Calculated properties

formula; space group; functional; remark; result
PbCaSr; Pnma, orthorhombic; DFT (r2SCAN); -; "theoretical least direct gap 0.59 eV; theoretical band gap with spin-orbit coupling 0.41 eV"
NbS2I2; C2/m, monoclinic; hybrid DFT (HSE06); -; "theoretical least direct gap 2.29 eV; theoretical band gap with spin-orbit coupling 2.13 eV; theoretical least direct gap with spin-orbit coupling 2.25 eV"
Rb2SeF6; P-3m1; hybrid DFT (HSE06); -; "theoretical least direct gap 5.75 eV; theoretical band gap with spin-orbit coupling 5.37 eV"
hexagonal potassium bismuthide; P6_3cm, hexagonal; hybrid DFT (HSE06); -; "theoretical least direct gap 0.53 eV; theoretical band gap with spin-orbit coupling 0.00 eV"
Rh3NaCs2F12; R-3m, rhombohedral; hybrid DFT (HSE06); -; "theoretical least direct gap 3.37 eV; theoretical band gap with spin-orbit coupling 3.19 eV; theoretical least direct gap with spin-orbit coupling 3.19 eV"
KTl3Se2O6; P-3m1, trigonal; hybrid DFT (HSE06); -; "theoretical least direct gap 4.40 eV; theoretical band gap with spin-orbit coupling 4.04 eV; theoretical least direct gap with spin-orbit coupling 4.18 eV"
TiGeTe6; C2/m; hybrid DFT (HSE06); -; "theoretical least direct gap 0.76 eV; theoretical band gap with spin-orbit coupling 0.48 eV; theoretical least direct gap with spin-orbit coupling 0.62 eV"
BaLiSbCl6; P312, trigonal; hybrid DFT (HSE06); -; "theoretical least direct gap 4.18 eV; theoretical band gap with spin-orbit coupling 3.83 eV; theoretical least direct gap with spin-orbit coupling 3.88 eV"
Ac2CuAlO6; P4/mmm; hybrid DFT (HSE06); -; "theoretical least direct gap 2.27 eV; theoretical band gap with spin-orbit coupling 1.94 eV"
ordered Cs3AuI0.5Br1.5; C2/m, monoclinic; r2SCAN+rVV10; -; "theoretical least direct gap 3.50 eV; theoretical band gap with spin-orbit coupling 3.40 eV"
HgTlBr3; P2_1/m, monoclinic; hybrid DFT (HSE06); -; "theoretical least direct gap 3.08 eV; theoretical band gap with spin-orbit coupling 2.81 eV; theoretical least direct gap with spin-orbit coupling 3.00 eV"
Cm2O3; P-3m1, trigonal; hybrid DFT (HSE06); -; "theoretical least direct gap 4.53 eV; theoretical band gap with spin-orbit coupling 3.92 eV"
C18H20N2O4S2; P-1, triclinic; hybrid DFT (HSE06); -; "theoretical least direct gap 4.12 eV; theoretical band gap with spin-orbit coupling 3.94 eV"
OsNiRb2O6; P-3m1, trigonal; hybrid DFT (HSE06); -; "theoretical least direct gap 1.91 eV; theoretical band gap with spin-orbit coupling 1.84 eV"
PuLi2I6; P-31m, trigonal; hybrid DFT (HSE06); -; theoretical least direct gap 1.41 eV
U2TlCs3Te6; C2/m, monoclinic; hybrid DFT (HSE06); -; theoretical least direct gap 1.40 eV
CaNaK2Br5; Cmc2_1, orthorhombic; hybrid DFT (HSE06); -; "theoretical least direct gap 5.44 eV; theoretical band gap with spin-orbit coupling 5.29 eV; theoretical least direct gap with spin-orbit coupling 5.29 eV"
PdRb2FrF5; P4/mbm, tetragonal; hybrid DFT (HSE06); -; "theoretical least direct gap 4.69 eV; theoretical band gap with spin-orbit coupling 4.56 eV; theoretical least direct gap with spin-orbit coupling 4.57 eV"
Li2CdCl4; Imma; hybrid DFT (HSE06); -; "theoretical least direct gap 5.14 eV; theoretical band gap with spin-orbit coupling 5.14 eV"
Li3RhPa2Se6; C2/m; hybrid DFT (HSE06); -; theoretical least direct gap 0.39 eV
Cm3NbO7; Cmcm, orthorhombic; hybrid DFT (HSE06); -; "theoretical least direct gap 3.73 eV; theoretical band gap with spin-orbit coupling 3.22 eV"
ZnBaCs2F6; Fm-3m, cubic; hybrid DFT (HSE06); -; "theoretical least direct gap 8.11 eV; theoretical band gap with spin-orbit coupling 7.43 eV"
ordered NaIn0.5Al0.5F3; R3, rhombohedral; hybrid DFT (HSE06); -; "theoretical least direct gap 4.95 eV; theoretical band gap with spin-orbit coupling 4.66 eV"
UHgO4; Cmmm, orthorhombic; r2SCAN+rVV10; -; "theoretical least direct gap 2.03 eV; theoretical band gap with spin-orbit coupling 1.68 eV"
PbRb4O3; Pbca, orthorhombic; hybrid DFT (HSE06); -; "theoretical least direct gap 3.22 eV; theoretical band gap with spin-orbit coupling 3.18 eV; theoretical least direct gap with spin-orbit coupling 3.22 eV"
YTlS2; R-3m, rhombohedral; hybrid DFT (HSE06); -; "theoretical least direct gap 3.26 eV; theoretical band gap with spin-orbit coupling 1.92 eV; theoretical least direct gap with spin-orbit coupling 3.13 eV"
GaBeNaCl4; P2_1/m, monoclinic; hybrid DFT (HSE06); -; "theoretical least direct gap 5.39 eV; theoretical band gap with spin-orbit coupling 5.13 eV"
Ti6CrO12; P-1, triclinic; hybrid DFT (HSE06); -; theoretical least direct gap 1.33 eV
CrLaPoO6; P-31c, trigonal; DFT (r2SCAN); -; "theoretical least direct gap 0.86 eV; theoretical band gap with spin-orbit coupling 0.85 eV"
PtK2Se2; Immm, orthorhombic; hybrid DFT (HSE06); -; "theoretical least direct gap 2.63 eV; theoretical band gap with spin-orbit coupling 2.00 eV; theoretical least direct gap with spin-orbit coupling 2.52 eV"
Ga3LaCaO7; Cmm2, orthorhombic; hybrid DFT (HSE06); -; "theoretical least direct gap 5.02 eV; theoretical band gap with spin-orbit coupling 5.02 eV"
YHoGeI2; P3m1, trigonal; hybrid DFT (HSE06); 4f levels left out; theoretical least direct gap 0.96 eV